DFT results

Within HSE06 ΔSCF on r2SCAN geometries, an O atom (neighbours Ga at 1.86 Å (which has 4 O), Ga at 1.87 Å (4 O), Ga at 1.90 Å (4 O)) in amorphous Ga2O3 (defect-free, quenched sample 7) (remark: not checked against measurements; a learned potential made the glass) is found to have an O 1s core-level shift (CLS) from the mean O binding energy in the pristine film of 0.96 eV. An O atom (bonded to 4 Hf at 2.05 to 2.30 Å; 2.5 Å from the defect's centre; 3.4 Å into the amorphous HfO2 from the interface) at an O vacancy (charge +2; 2.7 Å into the amorphous HfO2 from the interface) in a stack of HfO2 on (001)-oriented Si was studied in PBEsol ΔSCF on HSE06 geometries (remark: atoms' shifts narrowly missed their lab check; one small model of the interface; includes a wider rearrangement of the stack; atoms move off their sites), where its O 1s core-level shift relative to the same atom in the defect-free structure equals 0.64 eV, its contribution of initial-state effects to the oxygen 1s XPS shift compared with the same atom without the defect equals 0.61 eV and its final-state contribution to the O 1s core-level shift relative to the same atom without the defect equals 0.03 eV. An O atom (bonded to 2 Si at 1.64 Å with an angle of 151°; 1.6 Å from the defect's centre; at the Si0.5Ge0.5/SiO2 interface at the channel's lower face) at a Si dangling bond (backed by one Ge, one O and one Si) (charge 0; spin moment 1 μB; 0.4 Å into the Si0.5Ge0.5 from the Si0.5Ge0.5/SiO2 interface at the channel's lower face) in a stack of HfO2/SiO2 on strained Si0.5Ge0.5(001) lattice-matched in plane to Si was studied in r2SCAN ΔSCF on HSE06 geometries (remark: atoms' shifts narrowly missed their lab check; one small model of the interface; the alloy is an ordered stand-in; the mean of any spin-split line), where its O 1s core-level shift relative to the mean binding energy inside the defect-free amorphous SiO2 on the channel's upper face equals -1.39 eV. Within HSE06 ΔSCF on r2SCAN geometries, an O atom (of a hydroxyl; neighbours Zn at 2.04 Å (which has 4 O), Zn at 2.06 Å (4 O), In at 2.47 Å (6 O); H at 0.989 Å; 0.99 Å from the defect) at interstitial H (charge +1; as a hydroxyl; nearest metals Zn at 2.4 Å, Zn at 2.4 Å, Zn at 2.5 Å, In at 2.7 Å and Zn at 2.7 Å) in amorphous oxide of In and Zn in the atomic ratio 1:5 (remark: a learned potential made the glass; without the cell's charged background, about 0.2 eV higher per unit of positive charge) is found to have an O 1s core-level shift (CLS) from the mean O binding energy in the pristine film of 1.16 eV. An O atom (bonded to 1 H at 0.97 Å, 2 Zn at 1.99 to 2.05 Å and 1 In at 2.22 Å; bonded to the added H; 6.7 Å into the amorphous InGaZn4O7 from the other interface) at interstitial H (charge +1; 6.9 Å into the amorphous InGaZn4O7 from the interface) in a stack of amorphous Al2O3 film on amorphous InGaZn4O7 was studied in PBEsol ΔSCF on HSE06 geometries (remark: atoms' shifts narrowly missed their lab check; one small model of the interface; atoms move off their sites), where its O 1s core-level shift relative to the same atom in the defect-free structure equals 1.68 eV, its contribution of initial-state effects to the oxygen 1s XPS shift compared with the same atom without the defect equals 1.10 eV and its final-state contribution to the O 1s core-level shift relative to the same atom without the defect equals 0.58 eV. Y on Al's site next to interstitial H in alpha-Al2O3 in R-3c (charge -1, atom: O with 3 Al at 1.82 to 1.93 Å and 1 Y at 2.10 Å, 2.1 Å from the defect) was studied in r2SCAN ΔSCF (remark: such values missed their lab check), where its O 1s XPS chemical shift relative to the defect-free host equals -0.87 eV, its initial-state O 1s binding-energy shift with respect to the pristine crystal equals -0.81 eV and its final-state relaxation contribution to the O 1s BE shift from the perfect-lattice value equals -0.06 eV. An O atom (neighbours Zn at 1.89 Å (which has 4 O), In at 2.09 Å (5 O), In at 2.12 Å (5 O); 2.6 Å from the defect) at interstitial H (charge -1; as H on metal; nearest metals In at 1.9 Å, In at 2.0 Å, Zn at 2.7 Å, Ga at 2.9 Å and In at 3.4 Å) in amorphous indium gallium zinc oxide with an atomic ratio of In:Ga:Zn = 3:1:1 was studied in LAK ΔSCF on r2SCAN geometries (remark: not checked against measurements; a learned potential made the glass; usually not the lowest form at this charge; without the cell's charged background, about 0.2 eV higher per unit of positive charge), where its O 1s core-level shift (CLS) from the mean O binding energy in the pristine film equals -1.18 eV. Within HSE06 ΔSCF on r2SCAN geometries, C on O's site next to Ta on Hf's site in monoclinic HfO2 in P21/c (charge +3, on the O site with 3 Hf at 2.04 to 2.14 Å, atom: O with 1 C at 1.52 Å, 1 Ta at 2.11 Å and 2 Hf at 2.33 to 2.51 Å, 1.5 Å from the defect) (remark: such values missed their lab check) is found to have an O 1s binding energy shift with respect to the corresponding site in the pristine bulk of 2.34 eV and an O 1s XPS chemical shift vs. the mean of all oxygen sites in the defect-free crystal of 2.08 eV. Within r2SCAN ΔSCF on HSE06 geometries, an O atom (bonded to 1 Zn at 1.97 Å and 2 Hf at 2.00 to 2.18 Å; 3.5 Å from the defect's centre; 1.2 Å into the amorphous HfO2 from the interface) at an O vacancy (charge 0; 2.0 Å into the amorphous InGaZn4O7 from the interface) in a stack of amorphous HfO2 film on amorphous InGaZn4O7 (remark: atoms' shifts narrowly missed their lab check; one small model of the interface; includes a wider rearrangement of the stack; atoms move off their sites) is found to have an O 1s CLS vs. mean BE inside defect-free a-HfO2 of 0.07 eV. Within PBEsol ΔSCF on HSE06 geometries, an O atom (bonded to 1 H at 0.96 Å, 2 Zn at 2.07 to 2.16 Å and 1 In at 2.32 Å; bonded to the added H; 2.7 Å into the amorphous InGaZnO4 from the interface) at an O vacancy with added H (charge +3; 3.0 Å into the amorphous InGaZnO4 from the interface) in a stack of amorphous SiO2 on amorphous InGaZnO4 (remark: atoms' shifts narrowly missed their lab check; one small model of the interface; includes a wider rearrangement of the stack; an unsure alignment; atoms move off their sites; the passivant doesn't stay bonded at the defect) is found to have an O 1s CLS vs. mean BE inside defect-free a-InGaZnO4 of 1.77 eV, an initial-state part of ΔEB(O 1s) w.r.t. the mean EB of interior sites in amorphous InGaZnO4 with the defect absent of 1.10 eV and an O 1s CLS, screening part (ref. mean line inside defect-free a-InGaZnO4) of 0.67 eV. Within r2SCAN ΔSCF, an O atom (of a hydroxyl; neighbours Zn at 2.06 Å (which has 4 O), In at 2.08 Å (5 O), Zn at 2.26 Å (5 O); H at 1.039 Å; 1.04 Å from the defect) at an O vacancy holding two H (charge +2; as one H on metal and a hydroxyl; the missing O was bonded to 3 In and 1 Zn; nearest metals In at 2.0 Å, Zn at 2.3 Å, In at 2.4 Å, In at 2.8 Å and Zn at 2.8 Å) in amorphous indium gallium zinc oxide with an atomic ratio of In:Ga:Zn = 2:1:3 (remark: a learned potential made the glass; without the cell's charged background, about 0.2 eV higher per unit of positive charge) is found to have an O 1s core-level shift (CLS) from the mean O binding energy in the pristine film of 1.10 eV. An O atom (neighbours In at 2.11 Å (which has 6 O), In at 2.13 Å (5 O), In at 2.23 Å (5 O), In at 2.25 Å (6 O)) in amorphous oxide of In and Ga in the atomic ratio 2:1 (quenched structure 5, no defects) was studied in HSE06 ΔSCF on r2SCAN geometries (remark: not checked against measurements; a learned potential made the glass), where its O 1s core-level shift (CLS) from the mean O binding energy in the pristine film equals 0.02 eV.